DFT results

Compound & Symmetry & System & Method & Remark & Ionization energy [eV] & observed \\
\hline
Cd$_{2}$OS(110) surface & Cmc2$_{1}$ & thickness t = 3.5 Å & AM05 & - & 5.7 & - \\
thorium(IV) sulfide (ThS$_{2}$) & Fm$\bar{3}$m & (110)-oriented surface, thickness t = 11.7 Å & EV93 & - & 4.5 & - \\
CuAlSeTe(010) surface & Cc & thickness t = 16.3 Å & WC & - & 5.0 & - \\
chalcopyrite BeGeN$_{2}$(110) surface & - & thickness t = 8.9 Å & OFR2 & - & 5.9 & - \\
Na2TiTeO6 & R-3 & (11-20) surface, 10.8 Å film & N12 & - & 6.5 & - \\
GaAlSe3 & - & neutral Al-on-Ga antisite in a sheet, 30-atom cell & LDA & doubtful & 6.3 & - \\
zinc telluride (ZnTe) & Pmmn & (010)-oriented surface, thickness t = 19.8 Å & r2SCAN & - & 5.3 & ZnTe (F-43m): ionisation energy = 5.79 eV \\
nickel dioxide (NiO$_{2}$) & R$\bar{3}$m & atomically thin sheet, 1 ML & LAK & - & 9.0 & - \\
antimony(III) sulfide (Sb$_{2}$S$_{3}$) & P2$_{1}$/c & atomically thin sheet, 4 monolayers & LDA & - & 5.7 & - \\
SnSi$_{2}$Ge$_{3}$(110) surface & Cmc2$_{1}$ & 7.9 Å thick hydrogen-passivated film & PBEsol & - & 4.7 & - \\
Gd2O3 & - & (11-20) film, about 7 Å thick, with Ga for the outermost Gd & PBEsol & - & 6.4 & - \\
Na$_{5}$InO$_{4}$(100) surface & Pmmn & thickness t = 11.0 Å & vdW-DF3-opt1 & - & 4.1 & - \\
KRhSe$_{2}$(11$\bar{2}$0) surface & R$\bar{3}$m & thickness t = 7.7 Å & TASK & - & 3.4 & - \\
Ga$_{2}$AlSb$_{3}$(10$\bar{1}$0) surface & P6$_{3}$mc & thickness t = 7.5 Å & TM & - & 4.7 & - \\
A-type yttrium(III) oxide(10$\bar{1}$1) surface & P$\bar{3}$m1 & thickness t = 5.5 Å & PBEsol & - & 2.9 & - \\
InAlN$_{2}$(010) surface & Pna2$_{1}$ & thickness t = 10.0 Å & LDA & - & 5.8 & - \\
CaGaI$_{3}$(110) surface & C2/m & thickness t = 12.9 Å & r2SCAN & - & 6.1 & - \\
Lu$_{2}$CCl$_{2}$ & R$\bar{3}$m & atomically thin sheet, 2 monolayers & r2SCAN+D3(BJ) & - & 5.8 & - \\
wurtzite cadmium(II) oxide(10$\bar{1}$0) surface & P6$_{3}$mc & thickness t = 12.6 Å & r2SCAN & - & 5.7 & - \\
RbTlI$_{2}$(10$\bar{1}$0) surface & R$\bar{3}$m & thickness t = 8.7 Å & r2SCAN & - & 5.3 & - \\
strontium arsenide (Sr$_{3}$As$_{2}$) & Immm & (010)-oriented surface, thickness t = 6.0 Å & sX-LDA & - & 3.3 & - \\
Mn$_{2}$NiO$_{8}$ & P$\bar{3}$ & atomically thin sheet, 1 ML & LDA+U+SOC & - & 8.5 & - \\
Ge$_{2}$Si$_{3}$(001) surface & C2/c & 9.3 Å thick hydrogen-passivated film & HSE06 & - & 5.2 & - \\
BiSb$_{3}$S$_{3}$Te$_{3}$ & - & $\mathrm{Sn_{Bi}}$ defect in a sheet, on 1 of 4 sublattice sites & r2SCAN & doubtful: this method may have relaxed the cell to another structure than the given one & 5.2 & - \\
KNa2VO4 & - & (100) film, about 14 Å thick (on the ordered crystal's own axes) & LDA & - & 6.3 & - \\
HgAsP(11$\bar{2}$0) surface & R3m & thickness t = 7.0 Å & PBEsol & - & 4.8 & - \\
Mg2MnCl6 & C2/m & sheet, 1 layer & HISS & - & 8.5 & - \\
MgCu$_{2}$GeSe$_{4}$(100) surface & I$\bar{4}$2m & thickness t = 8.6 Å & PBEsol & - & 5.4 & - \\
GdSI & - & $\mathrm{Cl_{S}}$ defect in a sheet, on 1 of 12 sublattice sites & HISS & - & 3.9 & - \\
ZrHgS$_{2}$(11$\bar{2}$0) surface & R$\bar{3}$m & thickness t = 3.6 Å & PBEsol & - & 4.9 & - \\
CsYCdBr6 & P312 & (11-20) surface, 3.6 Å film & r2SCAN & - & 6.7 & - \\
AcZnPO & P4/nmm & (100) surface, 6.1 Å film & HISS & - & 4.2 & - \\